Simulation summary

Crystal  Space group  Method  Volume [Å³ per atom]
tetragonal K₂BrI  P4/mmm, no. 123  WC  34.6